Simulation summary

According to ωB97M-V//ωB97X-D3(BJ), gaseous RhBr (name: rhodium monobromide) has a Br 4p contribution to the orbital from which the electron is removed in vertical ionisation of 68 %, a Rh 4d contribution to the orbital from which the electron is removed in vertical ionisation of 30 % and a root-mean-square (RMS) radius of the orbital from which the electron is removed in vertical ionization of 1.7 angstrom.